Calculated properties

the splitting of surface-bound AlCl3 into surface-bound AlCl2 and Cl on the Al/Ni-terminated (110) face of NiAl already carrying 22.4 adsorbed nickel atoms per square nanometer (simulation cell of 0.94 nm² in the surface plane) was studied in harmonic transition-state theory on r2SCAN+rVV10//rev-vdW-DF2 (remark: the same calculation in rev-vdW-DF2 missed its lab check on clean surfaces' barriers; the surface itself rearranges; may include the slab's own magnetism; the program warned about an electronic state; the layer rearranges into a higher form than its reference, and a lower one may exist; may be too fast, as any rise to the separated fragments isn't counted), where its log10 kf(200 °C) in s⁻¹ equals 9.4, its log10 kf(300 °C) in s⁻¹ equals 10.0 and its log10 kf(400 °C) in s⁻¹ equals 10.4.
Within r2SCAN, the (100) surface of Cu3Pt (space group Pm-3m) (L12 structure, 18.4 Å slab, relaxed in the 1×1 cell, cut between atomic planes 1.84 Å apart, with Cu and Pt outermost on one side and Cu on the other) is found to have a work function (on the side cut with Cu and Pt outermost) of 5.24 eV and a work function (on the side cut with Cu outermost) of 4.59 eV.
Within r2SCAN, chromium on the lanthanum site in A-La2O3 (total magnetization (μB): 1 for q = +4, 0 for q = +3) (remark: one charge would lose its carrier to a band) is found to have a total mass-weighted distortion ΔQ (+4/+3) of 2.79 amu^½ Å and a maximum atomic displacement between charge states +4 and +3 of 0.16 Å.
Within binary-encounter-Bethe (BEB) theory on G0W0 levels//ωB97X-D3(BJ), gaseous RhBr(CO)2 (name: bromodicarbonylrhodium) (remark: not checked against measurements) is found to have a total ionization cross section at an incident electron energy of 10 eV of 0.187 Å², a total ionization cross section at an incident electron energy of 12 eV of 1.21 Å², a total ionization cross section at an incident electron energy of 15 eV of 3.18 Å², a total ionization cross section at an incident electron energy of 20 eV of 6.25 Å², a total ionization cross section at an incident electron energy of 30 eV of 11.0 Å² and a total ionization cross section at an incident electron energy of 50 eV of 14.9 Å².
Within r2SCAN+rVV10, WZ Al0.67Sc0.33N(0001) between (0001)-oriented ruthenium plates with no voltage across them (8 cation planes thick, ordered alloy with zigzag chains of the rarer cation, hcp Ru strained to fit the film, abrupt single-domain model, with 1/3 N added for each outermost cation at its top interface, polarized toward the top interface, at the interface that the polarization points toward) (remark: not checked against measurements) is found to have a 2D density of Sc(film)···Ru(electrode) close contacts of 13.3 per nm², a smallest interatomic separation between film-side Sc and electrode-side Ru of 2.87 Å and a mean contact distance d(Sc_film–Ru_electrode) of 3.31 Å.
Within r2SCAN, an O atom (bonded to 2 Ga and 1 Zn; 3.81 Å from the defect) at interstitial H (charge +1; as a hydroxyl; nearest metals Ga at 2.6 Å, Ga at 2.6 Å, In at 2.7 Å, Zn at 2.8 Å and Ga at 2.8 Å) in amorphous In-Ga-Zn oxide (In:Ga:Zn = 2:3:1) (remark: such values missed their lab check; a learned potential made the glass; includes a lasting rearrangement of the glass) is found to have a C_Q(¹⁷O) of 4.75 MHz and an asymmetry ηQ of the quadrupole coupling tensor of 0.40.
vacancy-compensated Zn-doped Pca2₁ ZrO2, Zn on 3.12% of cation sites and vacancies on 1.56% of O sites (film constrained in plane to the (111) net of the polar phase, biaxially strained by 0%, own lowest-energy orientation, alloy modeled by one Zr31ZnO63 SQS) was studied in HSE06 on r2SCAN+rVV10 geometries (remark: not checked against measurements), where its calculated energy gap (counting any defect levels) equals 5.04 eV.
A Ga atom (bonded to 4 O; 3.55 Å from the defect) at an O vacancy holding one H (charge -1; as H on metal; the missing O was bonded to 1 In and 2 Ga; nearest metals Ga at 1.8 Å, In at 2.4 Å, Ga at 2.8 Å, In at 3.4 Å and Ga at 3.5 Å) in amorphous In-Ga-Zn-O (In:Ga:Zn = 3:2:1) was studied in HSE06 on r2SCAN geometries (remark: such values missed their lab check; a learned potential made the glass; it may ionize in a larger cell; metals trap two of the electrons, and in HSE06 such forms are almost never as stable as charge +1), where its nuclear quadrupole coupling constant C_Q of ⁷¹Ga equals 18.3 MHz.
Within r2SCAN+rVV10, the etch step (*Si)3CH + Br(g) → (*Si)3C• + HBr(g) (Br• taking H) on 4H-SiC(000-1) with one H on each top C atom (lateral cell area of 0.98 nm²) (remark: this method missed its lab check on barriers; no saddle was found; on the hexagonally stacked one of this polytype's two terraces; semilocal DFT tends to lower or remove radicals' barriers; the gas has taken charge in one state, which semilocal DFT tends to put too low) is found to have an E(TS) − E(adsorbed state) of 1.31 eV.
An interstitial gold atom in ordered AlSb0.75As0.25 (space group P-43m, no. 215) (ordered alloy) was studied in DD-RSH-CAM (remark: a lower state may be missing; this method missed its lab check), where its highest stable charge state equals 1 e and its lowest stable charge state q equals -1 e.
Within r2SCAN, Ba/Mo co-doped tetragonal HfO2 (P42/nmc) with 3.12% Ba and 3.12% Mo on the cation sites (σ = 0, single SQS configuration, Hf30BaMoO64) (remark: not checked against measurements) is found to have a min(apc, bpc, cpc) of 5.091 Å, a pseudocubic lattice parameter bpc, with apc ≤ bpc ≤ cpc of 5.098 Å and a largest pseudocubic lattice parameter of 5.255 Å.
Within r2SCAN+rVV10, orthorhombic Pca2_1 HfO2 with La and Si on 12.5% and 6.25% of the cation sites and compensating V_O on 3.12% of the O sites (stress-free, one Hf26La4Si2O62 SQS, monodomain, 1 = long axis, 3 = polarization direction with fluorite as the nonpolar reference) (remark: not checked against measurements) is found to have a d33 of -2.2 pm/V, a d31 of -0.3 pm/V, a d32 of 0.0 pm/V, a d15 of 15.1 pm/V, a d24 of 41.0 pm/V and a d33,f of a substrate-clamped film along the c axis of -2.28 pm/V.
Within RPBE molecular dynamics, one impact of a neutral 50 eV Ar atom on Si(100)-(2×1), with one Cl on each dimer atom (incident at 55° from the normal, on a line that passes 0.91 Å from Cl 1.9 Å above the top and 1.65 Å from Si 1.2 Å below the top, slab at 0 K) (remark: not checked against measurements; one trajectory, not a mean) is found to have an Ar projectile depth at deepest penetration (from the topmost host atom, positive downward) of 0.52 Å and a maximum recoil energy ER,max over slab atoms of 18.21 eV.
Within HSE06 ΔSCF on r2SCAN+rVV10 geometries, a surface Al atom (bonded to 3 N, and to N of the adsorbate; 0.1 Å above the adsorbate-free surface's top heavy atom; one of 3 alike) beside reacted W(NtBu)2(NMe2)2 (split into C10H24N3W (on Al and N) and C2H6N (on Al)) on bare AlN(10-10) surface (adsorbate coverage of 0.59 per nm²) (remark: its lab check passed, but had no case like this; other products may be lower) is found to have an Al 2p3/2 CLS relative to the substrate component of 0.13 eV.
Within ωB97M-V//ωB97X-D3(BJ), gaseous Ni(CH3CH(CH3)O)Cl is found to have a ground-state spin multiplicity of 3.
The complex formed by scandium on the magnesium site and a vacancy on the magnesium sublattice in MgO (charge +1, spin 1, about C2v symmetry, nucleus: Sc with 6 O at 2.04 to 2.18 Å, part of the defect, 4.6 Å from the atom with the most spin) was studied in HSE06 (remark: transition-metal guests' couplings missed their lab check; HSE06, which gave the structure, may spread the hole too far), where its smallest-magnitude principal value of the ⁴⁵Sc hyperfine tensor equals -0.13 MHz, its middle-magnitude principal ⁴⁵Sc HFCC equals 0.17 MHz, its eigenvalue of the hyperfine matrix A(⁴⁵Sc) with the largest absolute value equals -0.33 MHz and its core-polarization contribution to the ⁴⁵Sc isotropic hyperfine coupling constant equals 0.04 MHz.
An ordered monolayer of the phosphonic acid C6H7O3P (R-PO(OH)2 → RPO3H* + H*, R = phenyl, H* on a surface anion) on (001) face of bare monoclinic ZrO2 was studied in rev-vdW-DF2 (remark: this kind of calculation missed its lab check; at one density or more, includes a rearrangement of the surface; at one density or more, protons moved, so the layer isn't quite the equation's product), where its most favorable packing density by energy per molecule (2.48 or 3.73) equals 2.48 molecules/nm².
The reaction Ge-Se + H2 → Ge-H + H-Se of one molecule with one Ge-Se bond in GeSe with an amorphous structure (single site chosen for a low-energy product: bond length 2.4 Å, Ge under attack with 4 Se neighbors, departing Se with 2 Ge neighbors and a bond angle of 94°) was studied in r2SCAN+rVV10 (remark: this method missed its lab check on reaction energies; a learned potential made the glass), where its free energy change of the reaction at 25 °C with every gaseous species at 1 bar equals 0.50 eV, its free energy change of the reaction at 400 °C with every gaseous species at 1 bar equals 0.96 eV and its free energy change of the reaction at 900 °C with every gaseous species at 1 bar equals 1.56 eV.
the Hf + Hg system (two neutral atoms in free space) (lowest state identified, atoms colliding head-on, vs. initial relative kinetic energy) was studied in scalar-relativistic r2SCAN (remark: not checked against measurements; lacks spin-orbit coupling, which matters here), where its classical turning point at 1 eV equals 2.295 Å, its classical turning point at 3 eV equals 2.102 Å, its classical turning point at 10 eV equals 1.825 Å, its classical turning point at 30 eV equals 1.549 Å, its classical turning point at 100 eV equals 1.255 Å and its classical turning point at 300 eV equals 1.010 Å.
Within r2SCAN+rVV10, the band of the rock of CH3 bonded to N (the 3rd highest in wavenumber of 3 such; one mode per cell) at the reacting site after the step SiMe3* → SiMe2* + Me* (earlier: SiMe3(NMe2) dissociates at its bond to NMe2) on bare Ir(111) surface (lateral cell size 1.0 nm²) (remark: not checked against measurements; the product may have lower forms) is found to have an IR intensity per cell with the field normal to the surface of 0.0 km/mol.
CCHCHCO adsorbed on the Pt (111) facet was studied in RPBE//rev-vdW-DF2 (remark: the same calculation in rev-vdW-DF2 missed its lab check), where its ΔEf (vs. CH4(g), H2O(g), H2(g)) equals 6.07 eV.
Within r2SCAN, Fe on Ga's site next to interstitial Be in wurtzite GaN (space group P63mc) (charge +2, Cs symmetry, local vibrational mode: the highest of 5) is found to have a mode kinetic energy fraction on the defect Be of 0.67, a fraction of the mode's kinetic energy on one N atom 1.66 Å from the defect Be atom of 0.17, a fraction of the mode's kinetic energy on an N atom 1.68 Å from the defect's Be (larger fraction of 2 such atoms) of 0.04, a fraction of the mode's kinetic energy on an N atom 1.68 Å from the defect's Be (smaller fraction of 2 such atoms) of 0.02 and an angle between the c axis and the displacement of the defect Be atom of 90 °.
The reaction Hf* + 4 Cl* + 2 iPrOH(g) → Hf vacancy + HfCl2(OiPr)2(g) + 2 HCl(g) at a top Hf atom (originally bonded to 4 O and 3 Cl) on chlorinated (-111) facet of m-HfO2 carrying 9.2 Cl per square nanometre (lateral cell area of 1.31 nm²) was studied in RPBE//r2SCAN+rVV10 (remark: r2SCAN+rVV10 missed its lab check on which materials etch; includes the strain of a crowded layer; may include a rearrangement of the surface), where its overall reaction energy per atom removed equals -2.12 eV.
Within r2SCAN molecular dynamics, the recoil ejection of Br from the surface of a-Al2O3 with OH (reconstructed), OH → Br at 0.9 nm⁻² (single trajectory, Br bonded to 1 surface Al atom and 0.55 Å lower than the highest atom, given 6.992 eV of kinetic energy along the outward normal, 1.11 nm² supercell, T = 0 K) (remark: the fragment may still share charge with the slab where its flight was stopped; a learned potential made the glass) is found to have an E_kin,⊥ of the Br atom at 113.8 fs of 2.33 eV and an E_kin,⊥ of the Br atom at 134.8 fs of 2.08 eV.